[r²SCAN] cubic GaP in F-43m, vacancy-type Frank partial dislocation, Burgers vector 1/3⟨111⟩, line along ⟨110⟩, fault plane (111), core structure: 5/7 ring, with every atom fourfold, dipole array with cores 16 Å apart (remark: not checked against measurements; the cell has little or no gap, so it may not be converged): shortest Ga-P bond length at the Ga core = 2.28 angstrom, largest Ga–P bond distance at the Ga core = 2.59 angstrom, smallest Ga-Ga bond distance at the Ga core = 2.50 angstrom, largest Ga–Ga bond distance at the Ga core = 2.58 angstrom